crystal; system; method; mode kinetic energy fraction on the defect B; squared amplitude of the normalised mass-weighted eigenvector on one N atom at a distance of 1.53 Å from the defect B; squared amplitude of the normalised mass-weighted eigenvector on one N atom at a distance of 1.49 Å from the defect B; squared amplitude of the normalised mass-weighted eigenvector on one N atom at a distance of 1.55 Å from the defect B; angle of the mode eigenvector to the crystallographic c axis at the defect's boron atom [deg]
GaN (gallium nitride); B incorporated on the Ga sublattice complexed with Mg incorporated on the Ga sublattice, charge 0, C1 symmetry, local vibrational mode: the 2nd highest of 9; r²SCAN; 0.60; 0.23; 0.05; 0.04; 31